Simulation summary

Formula & Symmetry & Case & Method & Remark & Result \\
\hline
TaCu2Al & P4/mmm & - & PET-OMat-S (machine-learned potential) & - & lowest Γ-point phonon frequency excluding acoustic modes (imaginary reported as negative) 132.1 1/cm \\
YZnSn2 & P4/nmm, #129 & -0.5% biaxial strain in the (001) plane & HSE & - & lowest Γ-point phonon frequency excluding acoustic modes (imaginary reported as negative) 60.15 1/cm \\
BaAgAl2Si & Imm2, #44 & - & GGA-PBEsol & doubtful & directionally averaged bare plasma frequency 3.796 eV; product of resistivity and electron mean free path, averaged over directions 24.57 10⁻¹⁶ Ω m² \\
VNO2F6 & Cmmm & at 2 GPa & PET-OMat-S+D3(BJ) (machine-learned potential) & - & lowest Γ-point phonon frequency excluding acoustic modes (imaginary reported as negative) 43.15 1/cm \\
Pb3Sn2S2Se3 & R3m & -1.5% biaxial strain in the (11-20) plane & HISS+SOC & - & theoretical VBM–CBM gap 0.00 eV \\
MgCdZn4Te6 & P3m1, #156 & - & r²SCAN & - & volume per atom 30.5 Å^3/atom \\
GaAl4Sb2N3 & C2, #5 & - & r²SCAN & - & density of states N(E) averaged over approximately E_F ± 0.2 eV 0.209 states/eV per atom \\
LaLuTa2O8 & C2, #5 & - & HSE & - & volume per atom 12.8 Å^3/atom \\